{"compound": "nitrogen", "space_group": "P6_3/mmc", "system": "under 1.5 GPa pressure", "method": "HSE06+D3", "relative volume variation [%]": -18.29}
{"compound": "ScPb2TaO6", "space_group": "P4/mmm", "system": "under 16 GPa pressure", "method": "r2SCAN", "relative volume variation [%]": -7.424}
{"compound": "C4F6", "space_group": "R-3m", "system": "at 6 GPa", "method": "HSE06+D3", "relative volume variation [%]": -23.67}
{"compound": "HgGaCl4", "space_group": "P-1", "system": "under 1 GPa pressure", "method": "HSE06+D3", "remark": "doubtful: two programs disagree under rev-vdW-DF2", "relative volume variation [%]": -9.354}
{"compound": "Ta4Pd", "space_group": "I4/m", "system": "under 7.5 GPa pressure", "method": "r2SCAN", "relative volume variation [%]": -3.337}
{"compound": "CsCu2P", "space_group": "I4_1/amd", "system": "under 2 GPa pressure", "method": "HSE06", "relative volume variation [%]": -4.535}
{"compound": "SiCl3", "space_group": "R-3", "system": "under 0.5 GPa pressure", "method": "HSE06+D3", "relative volume variation [%]": -7.496}
{"compound": "NbW7", "space_group": "P4/mmm", "system": "under 12 GPa pressure", "method": "r2SCAN", "relative volume variation [%]": -3.655}
{"compound": "Ga3In4As4Sb3", "space_group": "R3m", "system": "at 2 GPa", "method": "r2SCAN", "relative volume variation [%]": -3.223}
{"compound": "HfZr3Se6Te2", "space_group": "P3m1", "system": "at 4.5 GPa", "method": "r2SCAN+D3(BJ)", "relative volume variation [%]": -9.809}
{"compound": "Gd3AlO", "space_group": "P-4m2", "system": "under 3 GPa pressure", "method": "PBEsol", "relative volume variation [%]": -3.248}
{"compound": "In2Ga5PSb6", "space_group": "R3m", "system": "at 1 GPa", "method": "r2SCAN", "relative volume variation [%]": -1.824}